First-principles data

| Crystal | Case | Theory | Remark | Result |
|---|---|---|---|---|
| bare W(110) surface | reaction HfCp(NMe2)3 → C11H22HfN3* + H* (by C-H scission; HfCp(NMe2)3 = (cyclopentadienyl)tris(dimethylamido)hafnium) at a full inhibitor layer of methanethiol (bound by MeSH → CH3S* + ½ H2; 8.1 per nm²), 1.48 nm² cell | optB88-vdW//r2SCAN+rVV10 | not checked against measurements; a product has no bond to the surface, and might desorb | reaction energy with the products still adsorbed, referenced to the separated reactants 1.22 eV |
| amorphous Ga-Zn oxide (Ga:Zn = 1:2) | O atom (bonded to 1 Ga and 3 Zn; 3.72 Å from the defect) at interstitial H (charge +1; as a hydroxyl; nearest metals Zn at 2.5 Å, Zn at 2.5 Å, Zn at 2.7 Å, Zn at 2.9 Å and Zn at 3.2 Å) | r²SCAN | not checked against measurements; a learned potential made the glass; includes a lasting rearrangement of the glass; without the cell's charged background, about 0.2 eV higher per unit of positive charge; with the core hole its sign may differ | O 1s binding energy shift in the initial-state approximation, relative to the O mean in the pristine film 0.95 eV; O 1s binding energy shift in the initial-state approximation, relative to the same atom without the defect -0.09 eV |
| amorphous Si3N4 with 4.3 NH2 and 4.3 NH per nm² | reaction N-H* + Ru(PhEt)(Et-chd) → N-Ru(Et-chd)(PhEt·H)* (Ru(PhEt)(Et-chd) = (1-ethyl-1,4-cyclohexadiene)(ethylbenzene)ruthenium) at a full inhibitor layer of acetylacetone (enol) (bound by Hacac + NH2* → C5H7O2* + NH3; 3.4 per nm²), 1.16 nm² cell, gas at 10 Pa | transition-state theory on optB88-vdW//r2SCAN+rVV10 | not checked against measurements; crowded by its periodic images; from a constrained structure, not a true saddle; its edge-sharing tetrahedra may be unusually reactive; one patch of a glass that a learned potential made; the slab has a lower form; with estimated vibrations | log k (base 10, k in s⁻¹) for the surface reaction from the adsorbed state at 250 °C -65.6 |
| initially clean a-Al2O3 after O → 2 Cl exchange at 5.4 O sites per nm² | removal of one surface atom as AlCl3(g), 1.11 nm² cell | rev-vdW-DF2//r2SCAN+rVV10 | not checked against measurements; a rebuilt layer, which a real surface needn't reach; an upper bound; one patch of a glass that a learned potential made | energy cost of removal at the easiest site found, with any ligands abstracted from the surface 1.26 eV |
| amorphous HfO2 surface with an OH density of 6.7 nm⁻² | tetrakis(ethylmethylamido)hafnium adsorbed on a full inhibitor layer of bis(dimethylamino)dimethylsilane (bound by SiMe2(NMe2)2 + H* → SiC4H12N* + C2H7N; 1.7 per nm²), 1.19 nm² cell | transition-state theory on HSE06-D3(BJ)//r2SCAN+rVV10 | not checked against measurements; one patch of a glass that a learned potential made; with estimated vibrations | Arrhenius parameter E_a of molecular desorption at 250 °C 1.03 eV; log10(k_des/s⁻¹) for molecular desorption at 150 °C 8.2; log10(k_des/s⁻¹) for molecular desorption at 250 °C 10.5; log10(k_des/s⁻¹) for molecular desorption at 350 °C 12.1 |
| Ru-for-Al substitution at the CSL interface of RuAl(110) and TiN(111) (Ti-terminated) | substituting on the most compressed Al site, one antisite atom per 1.64 nm², matched at 13:21 surface cells, rotated by 11.3°, TiN strained by 1.7% and -1.2% | r²SCAN | not checked against measurements; an idealized interface, with no sites tried inside the TiN | solute binding energy relative to a substitutional site in bulk RuAl, negative if bound 0.17 eV |
| solid W(C11H11)(allyl)(CO)2 (C11H11 has SMILES Cc1ccc(C)[c-]2cccc12) | molecular crystal, space group P21/c, 4 formula units per primitive cell, hypothetical packing copied from the Mo analogue | rev-vdW-DF2 | - | density ρ 2.057 g/cc; unique-axis cell parameter 13.604 Å |
| transition state of the gas-phase reaction Al(CH3CH(CH3)O)(CH3)2 + cyclo[OSiH2OSiH2OSiH2OSiH2] → Al(OSiH2OSiH2OSiH2OSiH2CH3)(CH3CH(CH3)O)(CH3) | singlet path; second reactant: a molecular model of a siloxane ring of four Si; surface modeled: silica | ωB97X-D3(BJ) | - | modulus of the imaginary frequency ω‡ 158 cm^-1; d(Al–Si) of the additional bond between the reactants 2.64 Å; Mayer bond order of the extra aluminum–silicon bond connecting the two reactant fragments 0.19; sum of Hirshfeld charges on the atoms of the first reactant 0.16 e |
| Si3N4 on polar-face GaN | N atom (bonded to 1 H at 1.01 Å and 2 Si at 1.71 to 1.73 Å; 4.8 Å into the amorphous Si3N4 from the interface at the N face (000-1) of GaN) in a stack | r2SCAN ΔSCF on HSE06 geometries | atoms' shifts narrowly missed their lab check; one small model of the interface; includes this model's interface dipole | N 1s BE shift (reference: mean peak position inside the GaN) 0.90 eV |
| atomic H adsorbed on Ni/Si-terminated NiSi(111) precovered with 1.9 (Cp) per nm² | 1.54 nm² cell | rev-vdW-DF2 | this method missed its lab check on clean surfaces | formation energy relative to H2(g) -0.59 eV |
| bilayer of WSSe (S-W-Se from the bottom) sliding from AbA BcB to AbA CaC stacking | sites lettered from the bottom, anions in capitals | rev-vdW-DF2 | not checked against measurements; sensitive to the choice of valence shells | interlayer binding energy (in AbA BcB stacking) 22.79 meV/Å²; sliding barrier (out of AbA BcB stacking) 19.66 meV per unit cell; sliding barrier per area (out of AbA BcB stacking) 2.171 meV/Å²; activation energy for sliding away from AbA CaC stacking 12.15 meV per unit cell; peak interlayer shear stress (out of AbA BcB stacking) 558 MPa |
| gas-phase dissociative ionization e⁻ + ZrCl3(NHtBu) → ZrCl2(NHtBu)⁺ (rearranged) + Cl + 2 e⁻ | - | B2GP-PLYP-D3(BJ)//ωB97X-D3(BJ) | not checked against measurements | thermochemical reaction threshold ΔE(0 K) 11.60 eV |